Computed values

crystal & method & remark & result \\
\hline
manganese adatom on molybdenum (211) & GGA-PBEsol & the same calculation in r2SCAN+rVV10 missed its lab check on barriers & lowest hopping diffusion barrier 0.386 eV; hopping barrier in the direction with the second-lowest diffusion barrier 1.592 eV; exchange diffusion barrier with a surface atom 1.386 eV \\
isolated Ru adatom on Pt(111) under 1.5% biaxial tensile strain & GGA-PBEsol & not checked against measurements & lowest hopping diffusion barrier 0.375 eV \\
single Co adatom on Cu(1 ML, pseudomorphic)/Ir(111) & r²SCAN+rVV10 & not checked against measurements; the added element's arrangement is assumed & lowest hopping diffusion barrier 0.084 eV; exchange diffusion barrier with a surface atom 0.484 eV \\